| compound | space group | system | theory | remark | isotropic ¹⁷O hyperfine coupling a [MHz] | axial ¹⁷O hyperfine coupling b (A∥ = a + 2b) [MHz] |
|---|---|---|---|---|---|---|
| alpha-quartz SiO2 | P3221 | B on Si's site next to interstitial Li, charge -1, spin 1/2, about C1 symmetry, nucleus: O with 2 Si at 1.60 to 1.66 Å, 1.66 Å from the atom with the most spin | r²SCAN on HSE06 geometries | this charge is never the stable one; in a test radical the isotropic part was over 25% off the all-electron value | -17.8 | -2.03 |
| ZnGaInO4 | P2/m | vacant oxygen site (Va_O), Ga and Zn ordered in rows, charge +1, spin 1/2, on the O site with 3 In and 1 Zn at a mean 2.12 Å, about Cs symmetry, nucleus: O with 2 Ga at 1.90 Å and 1 Zn at 1.94 Å, 3.21 Å from the atom with the most spin | r²SCAN on HSE06 geometries | this charge is never the stable one; in a test radical the isotropic part was over 25% off the all-electron value | -25.9 | -3.50 |